rhombohedral RbAcTe2 (R-3m, #166) was studied in r²SCAN+rVV10, where its total magnetic moment per atom equals 0.0 μB/atom.

monoclinic Lu2O2(SO4) (C2/c, #15) was studied in r²SCAN, where its total magnetic moment per atom equals 0.0 μB/atom.

orthorhombic Pd3CdH2 (Cmmm, #65) was studied in r²SCAN, where its total magnetic moment per atom equals 0.0 μB/atom.

orthorhombic LiGe2N3 (Cmc2_1, #36) was studied in r²SCAN, where its total magnetic moment per atom equals 0.0 μB/atom.

trigonal BaTi3S6 (P-31m, #162) was studied in GGA-PBE, where its total magnetic moment per atom equals 0.0 μB/atom.

Within GGA-PBEsol, Ca4P6N12Te (I-43m) is found to have a total magnetic moment per atom of 0.0 μB/atom.

AlSb (F-43m) was studied in HSE06+D3, where its total magnetic moment per atom equals 0.0 μB/atom.

Within r²SCAN, orthorhombic AcPd2Al (Pnma, #62) is found to have a total magnetic moment per atom of 0.0 μB/atom.

Within r²SCAN, Ni2SbTe2 (P63/mmc) is found to have a total magnetic moment per atom of 0.0 μB/atom.

Within r²SCAN+rVV10, monoclinic RhTeI (C2/m, #12) is found to have a total magnetic moment per atom of 0.0 μB/atom.

Within r²SCAN, hexagonal BaPd5 (P6/mmm, #191) is found to have a total magnetic moment per atom of 0.0 μB/atom.

Bi2InS4Cl (C2/m) was studied in vdW-DF3-opt2, where its total magnetic moment per atom equals 0.0 μB/atom.

Within GGA-PBE, cubic LiCa (Pm-3m, #221) is found to have a total magnetic moment per atom of 0.0 μB/atom.

orthorhombic BeCN2 (Cmc2_1, #36) was studied in r²SCAN+rVV10, where its total magnetic moment per atom equals 0.0 μB/atom.

tetragonal Ba3Ca2ThSi3 (P4/nmm, #129) was studied in GGA-PBE, where its total magnetic moment per atom equals 0.0 μB/atom.

Within r²SCAN, tetragonal YMg2 (P4/nmm, #129) is found to have a total magnetic moment per atom of 0.0 μB/atom.

Within r²SCAN, orthorhombic Ca3Pd13Sb2 (Cmmm, #65) is found to have a total magnetic moment per atom of 0.0 μB/atom.

Within r²SCAN+rVV10, TlCu2ICl2 (P21/m) is found to have a total magnetic moment per atom of 0.0 μB/atom.

cubic CsLiWO4 (F-43m, #216) was studied in rev-vdW-DF2, where its total magnetic moment per atom equals 0.0 μB/atom.

Within HSE06+D3, monoclinic In(TeO3)Br (P2_1/c, #14) is found to have a total magnetic moment per atom of 0.0 μB/atom.

BaGeCl4 (P21) was studied in vdW-DF-cx, where its total magnetic moment per atom equals 0.0 μB/atom.

rhombohedral Sc2Ni2Cl (R-3m, #166) was studied in r²SCAN, where its total magnetic moment per atom equals 0.0 μB/atom.

orthorhombic Li2NiF4 (Cmmm, #65) was studied in r²SCAN, where its total magnetic moment per atom equals 0.0 μB/atom.

Within GGA-PBE, rock-salt ZrS (Fm-3m, #225) is found to have a total magnetic moment per atom of 0.0 μB/atom.